Calculations on Ce1 Na1 Se2 in R-3m, rhombohedral with HSEsol yield a maximum atom-resolved spin moment of 0.987 μB.

Calculations on F6 Na1 Ru1 in R-3, rhombohedral with PBEsol+SOC yield a maximum atom-resolved spin moment of 2.056 μB and a largest magnitude of the atomic orbital moment μL of 0.041 μB.

Calculations on thallium nickelate (001) in Pnma, orthorhombic (5.2 Å thick film) with HISS yield a maximum atom-resolved spin moment of 0.975 μB.

Calculations on Fe4 Ga1 Zn1 (110) in C2/m, monoclinic (10.5 Å thick film) with hybrid DFT (HSE06) (remark: doubtful: the result may have an error that comes from the set-up or the analysis) yield a maximum atom-resolved spin moment of 3.065 μB.

With HISS, we obtain for Ca1 Mn1 O1 S1 in Cmc21, orthorhombic (remark: not the ground state) a maximum atom-resolved spin moment of 4.194 μB.

Calculations on Cr4 S8 Sn1 (001) in F-43m, cubic (10.0 Å thick film) with HSE12s yield a maximum atom-resolved spin moment of 3.044 μB.

With HSEsol, we obtain for cesium chromium triiodide in Pbcn, orthorhombic a maximum atom-resolved spin moment of 3.822 μB. Measurements on CsCrI3 (β, Pbcn) find an ordered moment of 3.16 μB (for Cr, 1.2 K, neutron diffraction).

Calculations on Al5 Co1 Cu3 Ni1 (110) in P4mm, tetragonal (6.2 Å thick film) with PBEsol+SOC yield a maximum atom-resolved spin moment of 0.510 μB and a largest magnitude of the atomic orbital moment μL of 0.031 μB.